| Crystal | System | Theory | Remark | Result |
|---|---|---|---|---|
| diindium tritelluride (In₂Te₃) | 2D sheet, 2L, θ = 0°, Te aligned over a deeper Te atom | r2SCAN+D3(BJ) | - | DOS within ~0.2 eV of EF 0.284 states/eV per atom |
| SnSeTe | 2D sheet, 180°-twisted bilayer, Te-on-Sn stacking | PBE | - | DOS within ~0.2 eV of EF 0.312 states/eV per atom |
| niobium disulphide (NbS₂) | 2D sheet, 180°-twisted bilayer, S-on-Nb stacking | SCAN | - | DOS within ~0.2 eV of EF 0.554 states/eV per atom |
| PtNiSe₂ | 2D sheet, 180°-twisted bilayer, Se-on-Pt stacking | PBE+D3(BJ) | - | DOS within ~0.2 eV of EF 0.598 states/eV per atom; interlayer binding energy of the bilayer 0.724 J/m2 |
| zirconium ditelluride (ZrTe₂) | 2D sheet, double layer, interlayer rotation 180°, Te–Te eclipsed across the interface | LDA | - | DOS within ~0.2 eV of EF 0.313 states/eV per atom |
| NbSeTe | sheet, two layers, turned 180°, Se over Te | LDA | - | DOS within ~0.2 eV of EF 1.044 states/eV per atom |
| TiSSe | 2D sheet, parallel-stacked bilayer, Se on top of Ti | vdW-DF-cx | - | DOS within ~0.2 eV of EF 0.248 states/eV per atom; interlayer binding energy of the bilayer 0.339 J/m2 |
| tin ditelluride (SnTe₂) | 2D sheet, parallel bilayer, Te-on-Te stacking | PBE+D3 | doubtful | DOS within ~0.2 eV of EF 0.453 states/eV per atom |
| GeSb₂S₄ | 2D sheet, 180°-twisted bilayer, S-on-Sb stacking | PBE+SOC | - | DOS within ~0.2 eV of EF 0.103 states/eV per atom |
| SiTe2 | sheet, two layers, turned 180°, Te over Te | LDA | - | DOS within ~0.2 eV of EF 0.461 states/eV per atom |
| tantalum(IV) sulfide (TaS₂) | 2D sheet | PBE+rVV10L | - | DOS within ~0.2 eV of EF 0.741 states/eV per atom |
| ZrSeTe | sheet, two layers, turned 180°, Se over Te | PBEsol | - | DOS within ~0.2 eV of EF 0.248 states/eV per atom |
| HfSTe | sheet, two layers, parallel, S over S | LDA | - | DOS within ~0.2 eV of EF 0.244 states/eV per atom |
| CuAl2S4 | sheet, two layers, turned 180°, S over S | PBE+D3 | - | DOS within ~0.2 eV of EF 0.298 states/eV per atom; interlayer binding energy of the bilayer 0.532 J/m2 |
| SnSTe | 2D sheet, parallel-stacked bilayer, Te on top of Sn | rev-vdW-DF2 | - | DOS within ~0.2 eV of EF 0.427 states/eV per atom; interlayer binding energy of the bilayer 0.316 J/m2 |
| VTe2 | sheet, two layers, turned 180°, Te over a deeper Te | PBE+D3(BJ) | - | DOS within ~0.2 eV of EF 0.624 states/eV per atom; spin polarisation in the vicinity of the Fermi level -9.20 %; largest local magnetic moment (spin contribution) 0.740 Bohr magnetons; interlayer binding energy of the bilayer 0.591 J/m2 |
| TiTe2 | sheet, two layers, turned 180°, Te over a deeper Te | rSCAN | - | DOS within ~0.2 eV of EF 0.430 states/eV per atom |
| cobalt dioxide (CoO₂) | 2D sheet | r2SCAN+D3(BJ) | - | DOS within ~0.2 eV of EF 0.656 states/eV per atom; spin polarisation in the vicinity of the Fermi level -99.97 %; largest local magnetic moment (spin contribution) 0.732 Bohr magnetons |
| tantalum diselenide (TaSe₂) | 2D sheet, two stacked monolayers, same orientation, selenium over hollow sites | PBE+D3(BJ) | - | DOS within ~0.2 eV of EF 0.789 states/eV per atom; interlayer binding energy of the bilayer 0.556 J/m2 |
| NbNBr | sheet, two layers, turned 180°, Br over N | PBE+D3(BJ) | - | DOS within ~0.2 eV of EF 1.222 states/eV per atom; interlayer binding energy of the bilayer 0.408 J/m2 |
| PbGeSe₂Te | 2D sheet | rVV10 | - | DOS within ~0.2 eV of EF 0.833 states/eV per atom |
| NbNI | 2D sheet, 180°-twisted bilayer, I-on-N stacking | PBE+D3(BJ) | - | DOS within ~0.2 eV of EF 0.566 states/eV per atom; interlayer binding energy of the bilayer 0.488 J/m2 |
| ZrTiBr2 | sheet, two layers, turned 180°, Br over Ti | PBE+D3(BJ) | - | DOS within ~0.2 eV of EF 0.601 states/eV per atom; interlayer binding energy of the bilayer 0.368 J/m2 |
| Al2PbGeI2 | sheet, two layers, parallel, I over Pb | PBE+D3(BJ) | - | DOS within ~0.2 eV of EF 0.344 states/eV per atom; interlayer binding energy of the bilayer 0.270 J/m2 |
| zinc thioaluminate (ZnAl₂S₄) | 2D sheet, 180°-twisted bilayer, S-on-Al stacking | LDA | - | DOS within ~0.2 eV of EF 0.112 states/eV per atom |
| B₂S₂Te | 2D sheet | PBE | - | DOS within ~0.2 eV of EF 0.328 states/eV per atom |
| GaCBr | sheet, two layers, parallel, Br over Br | r2SCAN+D3(BJ) | doubtful | DOS within ~0.2 eV of EF 0.126 states/eV per atom |
| HgGeSe₂ | 2D sheet, 180°-twisted bilayer, Se-on-Hg stacking | LDA | - | DOS within ~0.2 eV of EF 0.160 states/eV per atom |
| B₂CTe | 2D sheet, parallel bilayer, B-on-B stacking | PBEsol | - | DOS within ~0.2 eV of EF 0.200 states/eV per atom |
| PtTe | 2D sheet, 180°-twisted bilayer, Te-on-Pt stacking | rev-vdW-DF2 | - | DOS within ~0.2 eV of EF 0.519 states/eV per atom; interlayer binding energy of the bilayer 0.527 J/m2 |
| VSSe | 2D sheet | LDA | doubtful | DOS within ~0.2 eV of EF 0.889 states/eV per atom |
| hafnium ditelluride (HfTe₂) | 2D sheet, 2L, θ = 0°, Te aligned over a deeper Te atom | PBEsol | - | DOS within ~0.2 eV of EF 0.275 states/eV per atom |